Crystal, Space group, Case, Functional, Remark, Energy of formation [eV]
C1 In1 Mg1 Zr1, P-6m2, "neutral In-on-Mg antisite defect, 32-atom simulation cell, with respect to the elemental phases", rev-vdW-DF2, doubtful: it includes the strain energy of another functional's geometry, 0.77
ordered PtGe0.25Si0.75, Pm, "neutral C interstitial, 32-atom simulation cell, with respect to the elemental phases", PET-OMAD-S (machine-learned potential), -, 3.23
Ca1 Cu4 Ge4 La1, C2/m, "neutral Cu interstitial, 30-atom simulation cell, with respect to the elemental phases", MACE-MPA-0 (machine-learned potential), -, 1.71
ordered Ge0.25Si0.75O2, C2, "neutral Ge-on-Si antisite defect (site 1 of 2), 24-atom simulation cell, with respect to the elemental phases", PBE, doubtful: it includes the strain energy of another functional's geometry, 3.70
NbWS4, P-6m2, "neutral S vacancy (next to 3 Nb), 24-atom cell, from the pure elements", LDA, doubtful: it includes the strain energy of another functional's geometry, 2.96
KNbO3, P4mm, "neutral O vacancy (next to 1 Nb), 30-atom cell, from the pure elements", SevenNet-l3i5 (machine-learned potential), -, 4.81
ordered In0.5Al0.5N, I-42d, "neutral Al-on-In antisite defect, 32-atom simulation cell, with respect to the elemental phases", r2SCAN+D4, doubtful: it includes the strain energy of another functional's geometry, -2.39
Al1 As2 Au1 Li2, R3m, "neutral vacancy on the Li sublattice (4-fold site), 24-atom simulation cell, with respect to the elemental phases", revPBE+D3(BJ), doubtful: it includes the strain energy of another functional's geometry, 1.27
ordered RuP0.5Sb0.5, Pmn21, "neutral Sb-on-Ru antisite defect (11-fold site), 32-atom simulation cell, with respect to the elemental phases", PBE, -, 1.97
Mg2 N4 Si1 Sn1, I-4, "neutral Mg interstitial, 32-atom simulation cell, with respect to the elemental phases", PBEsol, -, 5.01
ordered InP0.5Sb0.5, P3m1, "neutral P-on-In antisite defect (next to 1 P and 3 Sb), 36-atom simulation cell, with respect to the elemental phases", vdW-DF-cx, doubtful: it includes the strain energy of another functional's geometry, 1.51
zinc-blende GaP, -, "neutral Ga-on-P antisite defect, 32-atom simulation cell, Ga-rich chemical potentials", MACE-MPA-0 (machine-learned potential), -, 0.64
Na2 O2 Pt1, Immm, "neutral Na-on-Pt antisite defect, referenced to the elemental phases, 35 atoms per supercell, biaxial ε∥ = -1.2% in (001)", PBE, -, -0.76
GaTe, -, "neutral Ga vacancy in a sheet, 36-atom cell, Te-rich", RPBE, doubtful: it includes the strain energy of another functional's geometry, 1.40
Ag1 Au1 Ca2 Sb4, P-4m2, "neutral vacancy on the Au sublattice, 32-atom simulation cell, with respect to the elemental phases", PW91, doubtful: it includes the strain energy of another functional's geometry, 0.73
Mo1 S2 Se2 Ta1, P-6m2, "neutral Se-on-Mo antisite defect, 24-atom simulation cell, with respect to the elemental phases", PBE+D3(BJ), -, 4.77
Sb2AsS2, C2/m, "neutral Sb-on-As antisite, 30-atom cell, from the pure elements", rSCAN, doubtful: it includes the strain energy of another functional's geometry, 0.16
gamma-MoC, -, "neutral vacancy on the Mo sublattice, 36-atom simulation cell, C-rich chemical potentials", PBE, -, 5.44
L12 TaCo3, -, "neutral vacancy on the Co sublattice, 32-atom simulation cell, Co-rich chemical potentials", r2SCAN, -, 2.20
ordered Sc0.75Al0.25N, Pm-3m, "neutral vacancy on the N sublattice (next to 2 Al and 4 Sc), 32-atom simulation cell, with respect to the elemental phases", vdW-DF-cx, doubtful: it includes the strain energy of another functional's geometry, 3.99
α-Fe, -, "neutral N interstitial, 32-atom simulation cell, with respect to the elemental phases", PBEsol, -, 0.15
δ′-Ti2N, I41/amd, "neutral N vacancy, 30-atom cell, Ti-rich", PBEsol, -, 0.53
Ga3 N4 Ti1, Pm-3m, "neutral N interstitial, 32-atom simulation cell, with respect to the elemental phases", SevenNet-l3i5 (machine-learned potential), -, 1.68
Al3 La3 N2 O6, Cm, "neutral vacancy on the La sublattice (next to 1 N and 3 O), 28-atom simulation cell, with respect to the elemental phases", MACE-MPA-0 (machine-learned potential), -, 8.21
S1 Ta1 Te1, I-4m2, "neutral vacancy on the Te sublattice, 24-atom simulation cell, with respect to the elemental phases", PBE, doubtful: it includes the strain energy of another functional's geometry, 1.08
Cd3 S1 Se2, P3m1, "neutral vacancy on the Cd sublattice (site 3 of 6), 36-atom simulation cell, with respect to the elemental phases", PBEsol, -, 3.89
S5 Se1 W3, -, "neutral vacancy on the S sublattice (site 5 of 5) in a sheet, 27-atom simulation cell, with respect to the elemental phases", PET-OMat-S+D3(BJ) (machine-learned potential), -, 3.46
C1 N1 Zr2, Pmmm, "neutral vacancy on the Zr sublattice (next to 2 C and 4 N), in-plane biaxial strain of +3%, (100) orientation (pseudocubic {110}), 32-atom simulation cell, elemental phases as reference", r2SCAN+SOC, doubtful: it includes the strain energy of another functional's geometry, 4.85
Co3In2S2, R-3m, "neutral N interstitial, 28-atom cell, from the pure elements", PBE, doubtful: it includes the strain energy of another functional's geometry, 1.21
cubic perovskite RbZnF3, -, "neutral vacancy on the Zn sublattice, 35-atom simulation cell, with respect to the elemental phases", MACE-MPA-0 (machine-learned potential), -, 6.14
ordered Cd0.25Zn0.75O, P3m1, "neutral vacancy on the O sublattice (site 3 of 4), 32-atom simulation cell, with respect to the elemental phases", PBEsol, -, 1.88
Ir2Zn11, I-43m, "neutral Zn-on-Ir antisite, 26-atom cell, Ir-rich", PBE, doubtful: it includes the strain energy of another functional's geometry, 1.14